Simulation summary

Ni₄Sc₅Y [P4/mmm]
functional: DFT-r2SCAN
plasma energy: 4.75 eV
RMS Fermi velocity: 4.17 ×10⁵ m/s
ρ_0 × λ: 9.71 ×10⁻¹⁶ Ω m²
lowest plasma frequency ω_p: 4.30 eV
plasma frequency along the direction where it is highest: 4.95 eV
ρ × λ (best axis): 9.03 ×10⁻¹⁶ Ω m²

Ca2Mg5Au3 [Cmc21]
functional: DFT-r2SCAN
plasma energy: 3.95 eV
RMS Fermi velocity: 5.49 ×10⁵ m/s
ρ_0 × λ: 18.4 ×10⁻¹⁶ Ω m²
lowest plasma frequency ω_p: 3.37 eV
plasma frequency along the direction where it is highest: 4.83 eV
ρ × λ (best axis): 13.0 ×10⁻¹⁶ Ω m²